Computed values

Formula; Symmetry; Method; Result
Hf2SnN MAX phase; P63/mmc, No. 194; r²SCANh; "crystal density 12.27 g/cm3; E_hull (compound itself excluded from the hull) 81 meV/atom"
rhombohedral ScAlCO; R-3m, No. 166; DFT (r2SCAN); "crystal density 3.58 g/cm3; E_hull (compound itself excluded from the hull) 15 meV/atom; cohesive energy (E_coh) 6.43 eV/atom"
Ti3GeO8; C222; DFT (r2SCAN); "crystal density 4.26 g/cm3; E_hull (compound itself excluded from the hull) 30 meV/atom; cohesive energy (E_coh) 6.31 eV/atom"
tetragonal Mg4MnPd15; P4/mmm, No. 123; DFT (r2SCAN); "crystal density 9.60 g/cm3; E_hull (compound itself excluded from the hull) 7 meV/atom; cohesive energy (E_coh) 4.02 eV/atom; total density of states (TDOS) at E_F 0.89 per eV per atom"